With hybrid DFT (HSE06), we obtain for a (100)-oriented La5CoAu2 surface (space group Pbam) (9.0 Å thin film) (remark: doubtful: it includes the strain energy of another functional's geometry) a γ_surf of 0.64 J m-2.

Calculations on a (100)-oriented CaCoPdGe2 surface (space group I-4m2) (4.1 Å thin film) with DFT (r2SCAN) (remark: doubtful: it includes the strain energy of another functional's geometry) yield a γ_surf of 1.25 J m-2.